compound & space group & functional & remark & result \\
\hline
PtTa5 & No. 65 & DFT-PBEsol & - & cell volume per atom 17 Å3/atom \\
InSb2 & No. 164 & DFT-r2SCAN & - & cell volume per atom 29 Å3/atom \\
Sc2Ba2AsP & No. 74 & MS-PBEl & doubtful: it includes the strain energy of another functional's geometry & excess enthalpy over a mechanical mixture of P4/nmm BaScAs and P4/nmm BaScP 2.038 meV per atom \\
In3AsS2Se4 & No. 8 & MACE-MPA-0+D3(BJ) (machine-learned potential) & - & cell volume per atom 23 Å3/atom \\